DFT results

At the CCSD(T)//ωB97X-D3(BJ) level, the gas-phase dissociative ionization e⁻ + AlMe2Cl → AlMeCl⁺ + CH3 + 2 e⁻ (remark: not checked against measurements) shows a thermochemical threshold energy at 0 K of 10.49 eV.
According to ωB97M-V//ωB97X-D3(BJ), the gas-phase dissociative ionization e⁻ + MoCp(NO) → MoCp + NO⁺ + 2 e⁻ (remark: not checked against measurements; a ground state's spin is unsure; spin-contaminated) has a thermochemical threshold energy at 0 K of 12.47 eV.
At the r2SCAN-D4//ωB97X-D3(BJ) level, the gas-phase ion-pair formation e⁻ + AsCl2(NHMe) → AsCl2⁻ + NHMe⁺ (rearranged) + e⁻ (remark: not checked against measurements; a ground state's spin is unsure) shows a thermochemical threshold energy at 0 K of 7.15 eV.
At the B2GP-PLYP-D3(BJ)//ωB97X-D3(BJ) level, the gas-phase dissociative ionization e⁻ + Zn(OiPr) → Zn + OiPr⁺ (rearranged) + 2 e⁻ (remark: not checked against measurements) shows a thermochemical threshold energy at 0 K of 6.93 eV.